DFT results

## the transition state of the gas-phase protolysis InCl3 + PH3 → In(PH2)Cl2 + HCl, singlet path
ωB97X-D3(BJ) results
magnitude of the imaginary frequency: 926 cm-1
total Hirshfeld charge on the first reactant's atoms: -0.16 e

## WO(CH₃)Cl₃ + Al(CH₃)₃ → WO(CH₃)₂Cl₂ + Al(CH₃)₂Cl TS (ligand exchange, gas phase), spin multiplicity 1, reaction step 2/2
ωB97X-D3(BJ) results
magnitude of the imaginary frequency: 68 cm-1
total Hirshfeld charge on the first reactant's atoms: -0.06 e

## TS of the protolysis PtF₆(g) + CH₃OH(g) → Pt(CH₃O)F₅(g) + HF(g), on the triplet potential energy surface, elementary step 2 of 2
ωB97X-D3(BJ) results
magnitude of the imaginary frequency: 135 cm-1
total Hirshfeld charge on the first reactant's atoms: -0.27 e
net spin population on the first reactant's atoms: 0.99

## the transition state of the gas-phase ligand exchange Co(acac)2 + BCl3 → Co(acac)Cl + BCl2OC(CH3)(CHC(CH3)(O)), quartet path, step 1 of 2; acac: acetylacetonate
ωB97X-D3(BJ) results
magnitude of the imaginary frequency: 33 cm-1
total Hirshfeld charge on the first reactant's atoms: 0.01 e
net spin population on the first reactant's atoms: 2.99

## transition state of the gas-phase protolysis Ru(CH3)Cp(CO)2 + CH3OH → Ru(CH3O)(CH3)(CO)2 + CpH, reaction path with 2S+1 = 1
ωB97X-D3(BJ) results
magnitude of the imaginary frequency: 689 cm-1
total Hirshfeld charge on the first reactant's atoms: 0.13 e

## transition state for the gas-phase abstraction reaction Nb(CH₃)₃Cl₂ + NH₂ → Nb(CH₂)(CH₃)₂Cl₂ + NH₃, on the doublet surface
ωB97X-D3(BJ) results
magnitude of the imaginary frequency: 1792 cm-1
total Hirshfeld charge on the first reactant's atoms: 0.03 e
net spin population on the first reactant's atoms: 0.45

## transition state of the gas-phase oxidative addition MoHCp(CO)2 + CH3OH → MoH2(CH3O)Cp(CO)2, reaction path with 2S+1 = 1
ωB97X-D3(BJ) results
magnitude of the imaginary frequency: 1134 cm-1
C-H distance (additional bond between the two reactants): 1.82 Å
C-H Mayer bond order (additional bond between the two reactants): 0.14
total Hirshfeld charge on the first reactant's atoms: 0.18 e

## TS of the protolysis SiCl(NH₂)₃(g) + NH₃(g) → Si(NH₂)₄(g) + HCl(g), spin multiplicity 1, reaction step 1/2
ωB97X-D3(BJ) results
magnitude of the imaginary frequency: 107 cm-1
total Hirshfeld charge on the first reactant's atoms: -0.34 e

## the transition state of the gas-phase protolysis SiCl2F2 + HF → SiClF3 + HCl, singlet path
ωB97X-D3(BJ) results
magnitude of the imaginary frequency: 738 cm-1
total Hirshfeld charge on the first reactant's atoms: -0.02 e

## first transition state in the aqueous cleavage of the Y-O bond of Y(OH)2(H2O)-OSi(OH)3 (a cluster model of a silicate of Y) by HF with H3O⁺, 3 further explicit waters, etchant at 1 mol/L, its parts already together, a path on which the metal first binds the new group; at this point: Y-F forms
B3LYP-D4/C-PCM results
magnitude of the imaginary frequency: 85 cm-1

## gas-phase silylation TS for PtCl₂(CO)₂ + SiHCl₃ → Pt(SiCl₃)Cl(CO)₂ + HCl, spin multiplicity 1, reaction step 1/2
ωB97X-D3(BJ) results
magnitude of the imaginary frequency: 173 cm-1
Pt-H distance (additional bond between the two reactants): 1.76 Å
Pt-H Mayer bond order (additional bond between the two reactants): 0.26
total Hirshfeld charge on the first reactant's atoms: 0.03 e

## transition state of the gas-phase oxidative addition Ir(acac)(cod) + CH3OH → IrH(CH3O)(acac)(cod), singlet path; acac: acetylacetonate, cod: 1,5-cyclooctadiene
ωB97X-D3(BJ) results
magnitude of the imaginary frequency: 1271 cm-1
total Hirshfeld charge on the first reactant's atoms: 0.14 e

## the transition state of the gas-phase oxidative addition Ru(acac)2(CO) + N2H4 → Ru(acac)2(NH2)2(CO), singlet path, step 2 of 2; acac: acetylacetonate
ωB97X-D3(BJ) results
remark: spin-contaminated
magnitude of the imaginary frequency: 669 cm-1
total Hirshfeld charge on the first reactant's atoms: -0.11 e
magnitude of the net spin population on the first reactant's atoms: 0.48

## the transition state of the gas-phase protolysis Rh(hfac)(CO)2 + HI → RhI(CO)2 + Hhfac, singlet path; Hhfac: hexafluoroacetylacetone (enol), hfac: hexafluoroacetylacetonate
ωB97X-D3(BJ) results
magnitude of the imaginary frequency: 178 cm-1
total Hirshfeld charge on the first reactant's atoms: -0.22 e

## transition state of the gas-phase ligand exchange Rh(C2H4)2(acac) + AlCl3 → Rh(C2H4)2Cl + Al(acac)Cl2, singlet path, step 1 of 2; acac: acetylacetonate
ωB97X-D3(BJ) results
magnitude of the imaginary frequency: 148 cm-1
C-Al distance (additional bond between the two reactants): 2.25 Å
C-Al Mayer bond order (additional bond between the two reactants): 0.45
total Hirshfeld charge on the first reactant's atoms: 0.32 e

## transition state of the gas-phase protolysis Mo(N(CH3)2)4 + (CH3)2NNH2 → Mo(CH3N(CH3)NH)(N(CH3)2)3 + HN(CH3)2, reaction path with 2S+1 = 1
ωB97X-D3(BJ) results
magnitude of the imaginary frequency: 1167 cm-1
total Hirshfeld charge on the first reactant's atoms: 0.13 e

## transition state of the gas-phase protolysis Ru(MeCp)2 + HI → Ru(MeCp)I + MeCpH, singlet path; MeCpH: 1-methylcyclopentadiene
ωB97X-D3(BJ) results
magnitude of the imaginary frequency: 304 cm-1
total Hirshfeld charge on the first reactant's atoms: 0.56 e

## TS of the protolysis Sn(CH₃)F₃(g) + HF(g) → SnF₄(g) + CH₄(g), reaction path with 2S+1 = 1
ωB97X-D3(BJ) results
magnitude of the imaginary frequency: 1195 cm-1
total Hirshfeld charge on the first reactant's atoms: 0.09 e

## transition state of the gas-phase protolysis SiH2(CH3)(N(CH3)2) + H2 → SiH3N(CH3)2 + CH4, reaction path with 2S+1 = 1
ωB97X-D3(BJ) results
magnitude of the imaginary frequency: 1537 cm-1
Si-H distance (additional bond between the two reactants): 1.64 Å
Si-H Mayer bond order (additional bond between the two reactants): 0.28
total Hirshfeld charge on the first reactant's atoms: 0.01 e

## gas-phase oxidative-addition TS for MoBr₄ + H₂O → MoH(OH)Br₄, reaction path with 2S+1 = 1
ωB97X-D3(BJ) results
magnitude of the imaginary frequency: 1210 cm-1
total Hirshfeld charge on the first reactant's atoms: 0.06 e

## WH₂Br₃ + SiH₄ → WH₃Br₂ + SiH₃Br TS (ligand exchange, gas phase), on the doublet surface
ωB97X-D3(BJ) results
magnitude of the imaginary frequency: 235 cm-1
W-Si distance (additional bond between the two reactants): 3.12 Å
W-Si Mayer bond order (additional bond between the two reactants): 0.24
total Hirshfeld charge on the first reactant's atoms: -0.02 e
net spin population on the first reactant's atoms: 1.00

## TS of the protolysis Rh(NH₂)F₅(g) + NH₃(g) → Rh(NH₂)₂F₄(g) + HF(g), quartet path
ωB97X-D3(BJ) results
magnitude of the imaginary frequency: 167 cm-1
total Hirshfeld charge on the first reactant's atoms: -0.31 e
net spin population on the first reactant's atoms: 2.09

## the transition state of the gas-phase oxidative addition MoCl4 + H2S → MoH(SH)Cl4, triplet path
ωB97X-D3(BJ) results
magnitude of the imaginary frequency: 287 cm-1
Cl-S distance (additional bond between the two reactants): 2.70 Å
Cl-S Mayer bond order (additional bond between the two reactants): 0.32
total Hirshfeld charge on the first reactant's atoms: -0.05 e
net spin population on the first reactant's atoms: 1.24

## transition state of the gas-phase oxidative addition Ir(hfac)(CO)2 + HCl → IrH(hfac)Cl(CO)2, singlet path; hfac: hexafluoroacetylacetonate
ωB97X-D3(BJ) results
magnitude of the imaginary frequency: 741 cm-1
total Hirshfeld charge on the first reactant's atoms: 0.13 e